Calculated properties

double perovskite LiLa2RuO6, under uniaxial strain of +2% in the [100] direction, other dimensions fixed by DFT (PBEsol) -> calculated energy band gap 0.23 eV